Simulation summary

Task: estimate the GGA-PBE result for hexagonal Co6MoTa (space group P-6m2, No. 187) (-0.75% biaxial strain in the (0001) plane).
Answer: average DOS within approximately ±0.2 eV of the Fermi level 0.954 states/eV per atom

Q: What does PW91 give for trigonal Bi2PbHg (space group P3m1, No. 156)?
A: The average DOS within approximately ±0.2 eV of the Fermi level is 0.336 states/eV per atom.

Task: estimate the r²SCAN result for orthorhombic Ni3CoB2 (space group Fmm2, No. 42) (+2% uniaxial strain along [001]).
Answer: average DOS within approximately ±0.2 eV of the Fermi level 0.542 states/eV per atom, spin polarization near the Fermi level -16.90 % and largest atomic spin magnetic moment 1.351 μ_B

Q: What does PBE+D3 give for rhombohedral ordered In0.2Ga0.8As0.4Sb0.6 (space group R3m, No. 160) (+1% biaxial strain in the (0001) plane)?
A: The average DOS within approximately ±0.2 eV of the Fermi level is 0.030 states/eV per atom.

Q: What does GGA-PBEsol give for tetragonal Pd2Pt2Co3 (space group I4/mmm, No. 139)?
A: The average DOS within approximately ±0.2 eV of the Fermi level is 1.158 states/eV per atom, the spin polarization near the Fermi level is -43.95 % and the largest atomic spin magnetic moment is 1.865 μ_B.

Task: estimate the rev-vdW-DF2 result for hexagonal MoTiTe4 (space group P-6m2, No. 187) (+4.5% shear strain between [11-20] and [0001]).
Answer: average DOS within approximately ±0.2 eV of the Fermi level 0.325 states/eV per atom

Q: What does PBE+D3 give for monoclinic PbSn6Si3 (space group Cm, No. 8) (remark: doubtful)?
A: The average DOS within approximately ±0.2 eV of the Fermi level is 0.048 states/eV per atom.

Task: estimate the GGA-PBE result for SbNbTe4 (space group Cmmm).
Answer: average DOS within approximately ±0.2 eV of the Fermi level 0.472 states/eV per atom

Task: estimate the rSCAN result for cubic Zn3Ti2Sb4 (space group P-43m, No. 215) (at 1 GPa).
Answer: average DOS within approximately ±0.2 eV of the Fermi level 0.384 states/eV per atom, spin polarization near the Fermi level 87.54 % and largest atomic spin magnetic moment 1.245 μ_B

Q: What does LDA (VWN) give for orthorhombic ordered NiGe0.5Si0.5 (space group Pmc21, No. 26) (-1.5% uniaxial strain along [010], other dimensions held)?
A: The average DOS within approximately ±0.2 eV of the Fermi level is 0.263 states/eV per atom.

Task: estimate the PBE+D3(BJ) result for trigonal MoVS3Se (space group P3m1, No. 156) (on the lattice of NbMoS3Se).
Answer: average DOS within approximately ±0.2 eV of the Fermi level 0.222 states/eV per atom, spin polarization near the Fermi level -45.67 % and largest atomic spin magnetic moment 0.775 μ_B

Q: What does GGA-PBEsol give for monoclinic RuNbSr2O6 (space group C2/m, No. 12)?
A: The average DOS within approximately ±0.2 eV of the Fermi level is 0.332 states/eV per atom, the spin polarization near the Fermi level is -76.13 % and the largest atomic spin magnetic moment is 0.577 μ_B.